First-principles data

compound, space group, system, method, remark, result
H interstitial in amorphous In-Ga-Sn-O (In:Ga:Sn = 1:1:1), -, "+1 charge state, Ga–OH–Sn hydroxyl, d(Ga–O) = 1.95 Å, d(Sn–O) = 2.19 Å, d(H···O) = 2.06 Å to the next O", r²SCAN, a learned potential made the glass; this method's wavenumbers just missed their lab check, harmonic O-H stretch wavenumber 3546 cm-1; O-H bond length 0.976 Å; Bader charge of H 0.60 e
ordered In₀.₂₅Al₀.₇₅P, "P4̄3m, No. 215", "N interstitial defect (Nᵢ), ordered alloy", r2SCAN with HSE06 band edges, a lower state may be missing; such peaks were too low in GaN, emission peak if radiative (hole capture at charge -1) 0.87 eV